Ca2Pd4AgSb3 in P-4m2, no. 115, neutral silver-on-palladium antisite defect (site 3 of 3), simulation box of 30 atoms by WC -> density of states within about 0.4 eV of the Fermi level 0.427 states/eV per atom
SrGaBi in Pnma, no. 62, (010) facet, slab thickness = 9.7 Å by PBEsol -> work function 3.73 eV
VMoSn3Te10 in Cm, no. 8 by r²SCAN (remark: doubtful: the cell and its end members may not have kept one structure) -> energy of mixing from V2Sn3Te10 and Mo2Sn3Te10 in the C2/m structure -11.03 meV/atom
CaCu2Zn2 in I4/mmm, no. 139, substitutional silver impurity at the zinc site, on 1 of 10 sublattice sites by vdW-DF -> density of states within about 0.4 eV of the Fermi level 0.436 states/eV per atom
Mg2V2O7 in C2/c, neutral O vacancy (site 3 of 4), 44-atom cell by HSEsol (remark: doubtful: the result may have an error that comes from the set-up or the analysis) -> largest spin moment on one atom 1.154 μB
ScSbSe2Te, sheet by vdW-DF3-opt2 -> theoretical widest gap near the Fermi level 0.947 eV, theoretical gap between filled and empty levels 0.947 eV
Ca2Ni2Zn in Immm, no. 71 by PET-OMat-S (machine-learned potential) -> energy of formation -0.25 eV/atom
LiTlCl4 in C2/m, no. 12, 2D form, 3-layer slab by rVV10 -> cleavage energy 0.25 J/m2
CoO2 in R-3m, no. 166 by r2SCAN+D3(BJ) -> density of states within about 0.2 eV of the Fermi level 0.650 states/eV per atom, mean Fermi velocity 1.771 10⁵ m/s, spin polarisation near the Fermi level -98.37 %, largest spin moment on one atom 0.697 μB
Ta2Nb in P-3m1, no. 164, (10-10) facet, slab thickness = 8.0 Å by PBEsol -> density of states within about 0.2 eV of the Fermi level 1.468 states/eV per atom
MgZnGe4O10 in C2, no. 5 by BLYP+D3(BJ) (remark: doubtful: it includes the strain energy of another functional's geometry) -> energy of formation -1.72 eV/atom
Zr2C in P-3m1, no. 164, substitutional titanium impurity at the zirconium site, Ti doping level: 12.5% by vdW-DF-cx -> density of states within about 0.4 eV of the Fermi level 0.854 states/eV per atom